DFT results

We ran DFT-PBE on the V_Zn[0] defect in MoSi2-type ZnTi2 (27-atom supercell, Zn-rich conditions) and found that its defect formation enthalpy ΔHf is 1.6 eV.
We ran LAK on Ta3CN2 (R32) and found that its volume is 11 Å³/atom.
We ran DFT-PBE on MgCd2Pr (Fm-3m) and found that its elastic stiffness constant C44 is 32.23 GPa, its maximum site-projected spin moment is 2.098 μB, its mixing enthalpy with respect to Fm-3m Mg3Pr and Fm-3m Cd3Pr is -99.51 meV atom⁻¹, its Poisson's ratio (Hill) is 0.293, its speed of sound (longitudinal, polycrystalline) is 3.486 km/s and its isotropic aggregate VS is 1.887 km/s.
We ran DFT (r2SCAN) on the V_In[0] defect (next to 1 As and 3 Sb) in In3NAsSb (P3m1) (24-atom simulation cell) and found that its density of states within about 0.4 eV of the Fermi energy is 0.277 states/eV per atom.
We ran PBE0@PBE on a 2D slab of AsSbBr3I3 (remark: doubtful) and found that its E_vac − E_CBM is 3.3 eV.
We ran DFT-PBEsol on ordered Ta0.5Nb0.5C (11-20) (P-6m2) (t_film = 4.5 Å) and found that its electron work function is 4.0 eV.
We ran DFT (r2SCAN) on Pb2SnSe2Te (100) (Immm) (t_film = 4.3 Å) and found that its ionization potential (IP) is 4.2 eV.
When the Ge_Sb defect in Na9Sb2P (C2/m) (on 1 of 4 sublattice sites) is calculated with hybrid DFT (HSE06), the computed energy gap between occupied and unoccupied states is 0.000 eV and the maximum site-projected spin moment is 0.246 μB.
When ordered PbS0.6Te0.4 (R-3m) is calculated with DFT-PBEsol, the electron effective mass is 0.12 m₀.
We ran SCAN on spinel CdFe2O4 (Fd-3m) and found that its magnetic moment is 1.4 μB per atom.
When ordered Ge0.8Si0.2 (100) (C2/m) (H-terminated 11.6 Å slab) is calculated with DFT-PBE, the E_vac − E_CBM is 3.8 eV.
When GeC3 (Imm2) is calculated with DFT-PBEsol, the formation enthalpy is 0.7 eV/atom.
When Ta2NbRu3 (P4/mmm) is calculated with PET-OMat-S (machine-learned potential), the volume is 16 Å³/atom.
When Cd4Hg2Se5S (P3m1) is calculated with Stillinger-Weber (force field), the volume is 27 Å³/atom.
When NiAsSe (001) (P2_13) (t_film = 11.8 Å) is calculated with DFT (r2SCAN), the computed energy band gap is 0.0 eV.
When Co substituting for Ni (next to 4 In and 8 Ni) in FeNi6In (P4/mmm) (4.17% Co) is calculated with DFT-PBEsol, the density of states within about 0.4 eV of the Fermi energy is 0.888 states/eV per atom, the spin polarization around the Fermi energy is -38.67 %, the cell spin magnetic moment is 21.86 μB and the maximum site-projected spin moment is 2.754 μB.
We ran DFT-PBE on the (010) surface of AlNbO4 (Pnc2) (11.5 Å film) (remark: doubtful: it includes the strain energy of another functional's geometry) and found that its surface energy is 1.7 J/m2.
When intermetallic Li2Zn (11-20) (R3m) (t_film = 10.0 Å) is calculated with DFT-PBE, the avg. NN distance rNN is 2.632 Å, the slab thickness d between the centres of the outermost atoms is 9.859 Å and the minimum interatomic distance is 2.451 Å.
When Zr4CrN5 (zirconium chromium nitride) (Immm) is calculated with DFT-PBEsol, the unit cell dimension a is 3.169 Å, the lattice parameter b is 4.510 Å and the c is 15.73 Å.
When the V_Al[0] defect (10-fold site) in intermetallic BaFe2Al9 (P6/mmm) (24-atom host supercell, chemical potentials taken from the elemental phases) is calculated with DFT-PBEsol, the defect formation enthalpy ΔHf is 2.2 eV.
We ran DFT-PBE on ordered NiGe0.5Si0.5 (110) (Pmm2) (t_film = 9.1 Å) and found that its electron work function is 4.7 eV.
When the V_Au[0] defect (4-fold site) in AuCsBr3 perovskite (I4/mmm) (30-atom host supercell, chemical potentials taken from the elemental phases) is calculated with MACE-MPA-0 (machine-learned potential), the defect formation enthalpy ΔHf is 0.9 eV.
When Pt4S3Se4Te (Pm) is calculated with PBE+D3(BJ), the volume is 19 Å³/atom.
When HfV2C3 (Immm) is calculated with DFT-PBEsol, the density of states within about 0.4 eV of the Fermi energy is 0.469 states/eV per atom, the ħω_p (directional average) is 4.693 eV, the direction-averaged resistivity scaling figure of merit (ρ0λ) is 10.29 10⁻¹⁶ Ω m² and the mixing enthalpy with respect to Fm-3m HfC and Fm-3m VC is 121.3 meV atom⁻¹.